First-principles data

Crystal & Symmetry & Functional & Remark & Excess enthalpy over a mechanical mixture of Ima2 Ba$_2$InGaO$_5$ and Ima2 Sr$_2$InGaO$_5$ [meV per atom] \\
\hline
triclinic BaSr$_3$In$_2$Ga$_2$O$_{10}$ & No. 1 & B3LYP & doubtful: it includes the strain energy of another functional's geometry & 2.166 \\